Calculated properties

formula	space group	theory	result
Ru4Ge3Si	R3	SevenNet-0+D3(BJ) (machine-learned potential)	bulk modulus 152 GPa
tetragonal zirconium germanate	I-4m2	GW (G0W0@PBE)	theoretical band gap 5.15 eV